{"compound": "fluorinated (110) surface of rutile SnO2 bearing 9.3 F atoms per nm²", "system": "reaction Sn* + 4 F* + 3 Hacac(g) → Sn vacancy + SnF(acac)3(g) + 3 HF(g) at a top Sn atom (originally bonded to 5 O and 1 F), 1.29 nm² supercell", "method": "RPBE//r2SCAN+rVV10", "remark": "r2SCAN+rVV10 missed its lab check on which materials etch; sensitive to the slab's thickness", "overall reaction energy, normalised to the number of atoms removed [eV]": 3.53}
{"compound": "aqueous cleavage of the Si-Si bond of SiH2(OH)-SiH2CH3 (a cluster model of carbon-doped silicon) by F⁻", "system": "associative alternative to the lowest reaction path identified, at 1 M etchant with 3 more explicit waters", "method": "LC-ωPBE-D3(BJ)/SMD//B3LYP-D4", "remark": "this method missed its lab check; rough, as a constrained structure stands in for a saddle", "ΔG‡(25 °C, largest rise from reactants or any earlier minimum) [kJ mol⁻¹]": 115.0}